First-principles data

| Compound | Symmetry | Case | Functional | Result |
|---|---|---|---|---|
| metallic lead (Pb) | - | (0001) surface slab, about 15 Å thick | DFT-LDA | density of states within about 0.2 eV of the Fermi level 0.663 states/eV per atom |
| Co2NiSi6(100) | #71 | 3.8 Å film | DFT-LDA | density of states within about 0.2 eV of the Fermi level 0.526 states/eV per atom |
| AuGa(001) | #62 | 6.3 Å film | DFT (PBEsol) | density of states within about 0.2 eV of the Fermi level 0.332 states/eV per atom |
| CuFe(11-20) | #166 | 8.7 Å film | DFT (PBE) | density of states within about 0.2 eV of the Fermi level 0.767 states/eV per atom; spin polarisation near the Fermi level -57.73 %; largest spin moment on one atom 3.011 μB |